Crystal, Space group, Case, Theory, out-of-plane strain ε⊥ for the (0001) orientation [%]
rhombohedral Mg2AsCl, "R3m, rhombohedral", -1.5% biaxial strain in the (0001) plane, GGA-PBEsol, 2.131